{"formula": "beta-Ge3N4", "sg": "P63/m", "case": "(0001) surface, 4.6 Å film", "xc": "HSE06@PBE", "ionization energy [eV]": 6.91}
{"formula": "InS", "sg": "P63/mmc, hexagonal", "case": "ultrathin sheet, 3-layer stack", "xc": "LDA", "ionization energy [eV]": 6.16}
{"formula": "SnCd2Te3", "sg": "I4/mmm", "case": "(100) surface, 4.4 Å film", "xc": "LDA", "ionization energy [eV]": 5.27}
{"formula": "In2AlPSb2", "sg": "Imm2", "case": "(010) surface, 8.8 Å film", "xc": "PBE", "ionization energy [eV]": 4.51}
{"formula": "MgGeO3(100) slab", "sg": "C2/m, monoclinic", "case": "film thickness 12.4 Å", "xc": "RPBE", "ionization energy [eV]": 7.64}
{"formula": "Mg2CaCl6", "sg": "C2/m", "case": "sheet, 2 layers", "xc": "PBEsol+D3(BJ)", "ionization energy [eV]": 8.31}
{"formula": "4H-SiC", "sg": "P63mc", "case": "(10-10) surface, 10.7 Å film, hydrogen-capped", "xc": "PBE", "ionization energy [eV]": 4.98}
{"formula": "PbSe", "case": "(110)-oriented film, roughly 13 Å in thickness, outermost Pb sites occupied by Ge", "xc": "rev-vdW-DF2", "ionization energy [eV]": 5.44}
{"formula": "BiSb3Te6", "sg": "Pm, monoclinic", "case": "ultrathin sheet, 1L", "xc": "HSE06", "ionization energy [eV]": 5.26}
{"formula": "NaCrSe2(11-20) slab", "sg": "R-3m, rhombohedral", "case": "film thickness 7.4 Å", "xc": "r²SCAN", "ionization energy [eV]": 4.60}
{"formula": "ScZnAlO4", "sg": "R3m", "case": "(11-20) surface, 8.1 Å film", "xc": "PBEsol", "ionization energy [eV]": 4.96}
{"formula": "PtTe2", "sg": "P-3m1", "case": "(10-10) surface, 3.5 Å film", "xc": "AM05", "ionization energy [eV]": 4.73}
{"formula": "GaAl2P3(11-20) slab", "sg": "P3m1, trigonal", "case": "film thickness 9.7 Å", "xc": "PBEsol", "ionization energy [eV]": 5.60}
{"formula": "HfPtS4", "sg": "P2/m, monoclinic", "case": "ultrathin sheet, 3-layer stack", "xc": "LDA", "remark": "doubtful: the cells may differ in a second way, such as a distortion that only some of them made, so their differences needn't come from the stated change", "ionization energy [eV]": 6.21}
{"formula": "ordered In0.5Ga0.5Se", "sg": "P-3m1, trigonal", "case": "ultrathin sheet, 1L", "xc": "LDA", "remark": "doubtful", "ionization energy [eV]": 6.23}
{"formula": "Bi2TeSe2", "sg": "C2/m, monoclinic", "case": "ultrathin sheet, 2-layer stack", "xc": "LDA", "ionization energy [eV]": 5.50}